DFT results

HSE06 run on 4H-SiC, oxygen–carbon complex (Oᵢ–Cᵢ), total magnetic moment 1 μB for q = +1 and 0 μB for q = 0 (remark: such values missed their lab check) finished: relaxation energy (charge +1, from the geometry of charge 0) = 0.87 eV, Huang Rhys factor (charge +1, from the geometry of charge 0) = 21, effective phonon energy (charge +1, along the +1/0 configuration coordinate) = 39 meV, relaxation energy (charge 0, from the geometry of charge +1) = 0.61 eV, Huang Rhys factor (charge 0, from the geometry of charge +1) = 11, effective phonon energy (charge 0, along the +1/0 configuration coordinate) = 52 meV
vdW-DF2 run on adsorbed ClF₃ on θ-phase TaN(0001) with every next-layer N site taken by NH, coverage 1.12 per nm², reacted: split into F2Cl (unbound) and HF (with H from the surface, unbound), 1 Cl-F bond opened (remark: not checked against measurements; an idealized termination) finished: reactive adsorption energy from the gas (negative if exothermic) = -4.61 eV
ωB97M-V/SMD//B3LYP-D4 run on first transition state in the aqueous oxidation of the Si-Ge bond of SiH(OH)2-GeH3 (a cluster model of SiGe) by H2O2 with NH3, 3 further explicit waters, etchant at 1 mol/L, its parts already together, multistep oxidation; at this point: Si-O forms and H transfer finished: Si-Ge Wiberg bond order (bond to the leaving group) = 0.90, intrinsic atomic orbital charge on the central Si = 1.24 e, intrinsic atomic orbital charge on the leaving Ge = 0.15 e, Si-O Wiberg bond order (forming bond) = 0.26
RPBE//rev-vdW-DF2 run on CH2F2 adsorbed on Rh(100) (remark: the same calculation in rev-vdW-DF2 missed its lab check) finished: adsorption energy (negative if bound) = 0.12 eV, formation energy (against HF(g), CH4(g) and H2(g)) = 2.03 eV
HSE06 on r2SCAN geometries run on amorphous In-Ga oxide (In:Ga = 1:1), O atom (bonded to 4 In; to 3 In without the defect; 3.91 Å from the defect) at an O vacancy (charge +2; the missing O was bonded to 4 In; nearest metals In at 2.1 Å, In at 2.2 Å, In at 2.2 Å, In at 2.2 Å and Ga at 3.4 Å) (remark: such values missed their lab check; a learned potential made the glass) finished: quadrupole coupling C_Q of ¹⁷O = 2.52 MHz
HSE06 run on BN (F4̄3m), boron-site titanium (TiB), charge 0, spin 1/2, about D2d symmetry, nucleus: N with 4 B at 1.54 to 1.57 Å, 3.99 Å from the atom with the most spin, mean of 8 alike finished: principal ¹⁴N hyperfine value (smallest in size) = 0.74 MHz, principal ¹⁴N hyperfine value (middle in size) = 0.76 MHz, principal ¹⁴N hyperfine value (largest in size) = 1.16 MHz, core-polarization part of the isotropic ¹⁴N hyperfine coupling = -0.03 MHz
PBEsol run on Ir (Fm-3m), solute Cu on the (111) surface, unreconstructed, with the B step (close-packed, with a triangular microfacet), on the vicinal (332) surface with terraces 12.5 Å wide, one Cu per 8.1 Å of step (remark: the same calculation in r2SCAN+rVV10 missed its lab check) finished: binding energy to the step (from its best terrace site to its best step site, positive if it gathers at steps) = 0.51 eV, change in the step energy per length (on moving the Cu from the terrace to the step) = -62 meV/Å, log10 of the ratio of its best step site's occupancy to its best terrace site's (dilute Boltzmann estimate at 25 °C) = 8.6, log10 of the ratio of its best step site's occupancy to its best terrace site's (dilute Boltzmann estimate at 200 °C) = 5.4, log10 of the ratio of its best step site's occupancy to its best terrace site's (dilute Boltzmann estimate at 400 °C) = 3.8
LAK on r2SCAN geometries run on amorphous indium gallium zinc oxide with an atomic ratio of In:Ga:Zn = 5:1:6, O atom (bonded to 1 In and 3 Zn; 2.68 Å from the defect) at interstitial H (charge +1; as a hydroxyl; nearest metals In at 2.6 Å, In at 2.6 Å, Zn at 2.7 Å, Zn at 2.7 Å and In at 3.0 Å) (remark: such values missed their lab check; a learned potential made the glass) finished: quadrupole coupling C_Q of ¹⁷O = -2.12 MHz